Compound, Symmetry, Functional, Bulk elastic modulus [GPa]
ZrMn2Fe4Sn6, Cmmm, r²SCAN, 105
ZnAlCrS4, Imma, r²SCAN, 95
bismuth orthosilicate, I-43d, r²SCAN+rVV10, 73
Os2Ir3Pd2, R-3m, r²SCAN, 316
Fe3Al3Si2, Pnna, r²SCAN, 141
Ca3GeSe3S, Pmn21, r²SCAN+rVV10, 54
Zr2Ge2PS, P4mm, r²SCAN, 126
NiVO3, P-1, r²SCAN+U, 198
hR24-tungsten triboride, -, r²SCAN, 300
KPd2InGe, P4/nmm, r²SCAN+rVV10, 45
BiAsS3, P21/c, r²SCAN+rVV10, 24
Pd2Ag3, Immm, r²SCAN+rVV10, 143
Hf2GeSi, Pmma, r²SCAN, 150
RbSc4Zr3N8, R-3m, r²SCAN, 180
Ti22N29, C2/m, r²SCAN, 230
Zr4Cu4In3Sn, P-43m, r²SCAN, 112